Computed values

WMo2Se2Te4 in P3m1, under biaxial strain of -2% in the (0001) plane | HSE06 | theoretical smallest direct gap: 1.144 eV
HfTaTi2N2 in Pm | HSE06 | E_f: -1.26 eV/atom
GaAlAsSb in Pmc21 | r2SCAN | E_f: -0.36 eV/atom
intermetallic Zr2TiPd2In3 in Amm2 | BLYP | magnetic moment: 0.05 μB/atom
Rb2Ra2O3 (rubidium radium oxide) in C2/m | PBEsol | V/N: 26.3 Å^3/atom
TaIrSi in F-43m, -2.25% biaxial strain in the (001) plane, other dimensions held | evGW0@r2SCAN | theoretical smallest direct gap: 1.968 eV
intermetallic HfIrCuSn in I-4m2 | r2SCAN (remark: doubtful: the gap is so narrow that the bands may be inverted) | reciprocal of the direction-averaged inverse hole effective mass: 0.415 m0
Mg2PdH4 in I4/mmm | MACE-MPA-0 (machine-learned potential) | elastic constant C44: 27.01 GPa | polycrystalline Poisson's ratio ν (Hill average): 0.283 | vL (polycrystal): 5.402 km s⁻¹ | transverse elastic wave velocity in the polycrystal: 2.972 km s⁻¹ | Debye temperature from elastic wave velocities: 472.3 K
roquesite (copper indium sulfide) | r2SCAN | unit cell dimension a: 5.521 Å | unit-cell parameter c: 11.13 Å | calculated density: 4.747 g/cm^3 | average nearest-neighbor distance: 2.356 Å | mean nearest-neighbour (NN) distance of indium for a coordination number of 4: 2.490 Å; vs experiment: a = 5.523, c = 11.12 Å, density = 4.8 g/cm³ (roquesite)
LuScO2BrCl in Pmm2 | rVV10 | V/N: 20.7 Å^3/atom
Sr6SnO8 in Fm-3m | PBEsol | reciprocal of the direction-averaged inverse hole effective mass: 1.217 m0 | arithmetic mean of the Voigt and Reuss shear moduli: 54.49 GPa | modulus of elasticity (Hill average): 136.4 GPa | elastic constant C11: 174.0 GPa | elastic constant C12: 50.14 GPa
CaAuSb in P63mc | revTPSS | density of electronic states g(E) within roughly 0.2 eV on either side of the Fermi level: 0.107 states/eV per atom
Mn4S3Se in Cm | r2SCAN (remark: not the ground state; without LO-TO splitting) | highest optical phonon frequency at Γ: 288 cm⁻¹
intermetallic Sc4IrAg3 in P4/mmm | r2SCAN+SOC | V/N: 19.0 Å^3/atom
ZrLiSi (zirconium lithium silicide) in P-6m2 | PBEsol (remark: without LO-TO splitting) | highest optical phonon frequency at Γ: 566 cm⁻¹
intermetallic Pt3Au2 in P-3m1 | EAM (force field) (remark: without LO-TO splitting) | highest optical phonon frequency at Γ: 135 cm⁻¹
wurtzite BeO in P63mc, +1.5% biaxial strain in the (11-20) plane | HSE06 | theoretical smallest direct gap: 9.209 eV; vs experiment: unstrained BeO (P63mc): band gap = 10.6 eV
Cu3In2Ge in P6/mmm | MACE-MPA-0 (machine-learned potential) | V/N: 18.3 Å^3/atom
InGaNSb in Pmn21 | PBEsol | lowest zone-centre optic mode frequency (negative when imaginary): 37.48 cm⁻¹
intermetallic BaNi3Zn2 in P6/mmm | rev-vdW-DF2 | density of electronic states g(E) within roughly 0.2 eV on either side of the Fermi level: 0.427 states/eV per atom
Pd4Au in C2/m | HSE06 | lowest zone-centre optic mode frequency (negative when imaginary): 42.79 cm⁻¹
BaMgPtGe2 (barium magnesium platinum germanide) in I-4m2 | HSE06 (remark: without LO-TO splitting) | highest optical phonon frequency at Γ: 274 cm⁻¹
intermetallic TiIr7 in Fm-3m | r2SCAN (remark: without LO-TO splitting) | highest optical phonon frequency at Γ: 214 cm⁻¹
CuAl2PS2 in I-4m2 | PBEsol | theoretical band gap: 1.08 eV
Cu3In2RhO6 (copper indium rhodium oxide) in C2/m | WC | theoretical band gap: 0.65 eV
BaRh3B2 (barium rhodium boride) in P6/mmm | SevenNet-0 (machine-learned potential) (remark: without LO-TO splitting) | highest optical phonon frequency at Γ: 446 cm⁻¹
RbLi2YCl6 (rubidium lithium yttrium chloride) in R-3 | r2SCAN+D3(BJ)-ATM (remark: without LO-TO splitting) | highest optical phonon frequency at Γ: 325 cm⁻¹
RbAgGaF5 (rubidium silver gallium fluoride) in Pmmm | r2SCAN | calculated density: 4.501 g/cm^3 | average nearest-neighbor distance: 2.116 Å | unit cell dimension a: 3.828 Å | b-axis length: 5.531 Å | unit-cell parameter c: 6.238 Å | avg. NN distance at the Ag site (10 neighbors): 2.735 Å
Cu2ZnI2Cl2 in Cmm2 | PBEsol | reciprocal of the direction-averaged inverse hole effective mass: 0.709 m0 | arithmetic mean of the Voigt and Reuss shear moduli: 13.05 GPa | modulus of elasticity (Hill average): 34.21 GPa | maximum zone-centre vibrational frequency of the computational cell: 263.6 cm⁻¹ | mixing energy relative to Cu2ZnI4 and Cu2ZnCl4 in the P-42m structure: 14.89 meV atom⁻¹ | polycrystalline Poisson's ratio ν (Hill average): 0.310
AgGaSeTe in I212121 | HSE06 | theoretical band gap: 1.28 eV
Ag4Br3I in Pm-3m | PBEsol | maximum zone-centre vibrational frequency of the computational cell: 131.4 cm⁻¹
Cd3Zn3SeTe5 in P3m1, [0001] axis strained uniaxially by +2% | PBEsol | total energy per atom referenced to zero strain: 2.664 meV atom⁻¹ | stress along the uniaxial loading direction (positive for tension): 1.436 GPa